At the DFT (r2SCAN) level, ZnSeO3 (space group P21/c) shows a B/G of 2.21, a longitudinal wave velocity of 4.22 km/s, a transverse sound velocity of 2.24 km/s, an average speed of sound of 2.50 km/s, a Debye characteristic temperature of 307 K and a glass limit of κ_lat of 0.82 W/m·K.

According to DFT (r2SCAN), Ni8In2Se (nickel indium selenide) (space group P4/mmm) (remark: metallic, and in good metals electrons carry most of the heat) has a B/G of 2.57, a longitudinal wave velocity of 5.30 km/s, a transverse sound velocity of 2.68 km/s, an average speed of sound of 3.00 km/s, a Debye characteristic temperature of 382 K and a glass limit of κ_lat of 1.1 W/m·K.

According to r2SCAN+rVV10, Ba2InTaS6 (space group P21/c) has a B/G of 2.63, a longitudinal wave velocity of 4.62 km/s, a transverse sound velocity of 2.32 km/s, an average speed of sound of 2.60 km/s, a Debye characteristic temperature of 268 K and a glass limit of κ_lat of 0.62 W/m·K.

According to DFT (r2SCAN), Ba7Pt5 (space group C2/m) (remark: metallic, and in good metals electrons carry most of the heat) has a B/G of 2.55, a longitudinal wave velocity of 2.54 km/s, a transverse sound velocity of 1.29 km/s, an average speed of sound of 1.45 km/s, a Debye characteristic temperature of 131 K and a glass limit of κ_lat of 0.26 W/m·K.